* RhNiMg2Sb2 (space group Ibam): r²SCAN ρλ product along the least favorable axis 22.6 ×10⁻¹⁶ Ω m²
* InMgCa4 (space group C2/m): r²SCAN ρλ product along the least favorable axis 32.4 ×10⁻¹⁶ Ω m²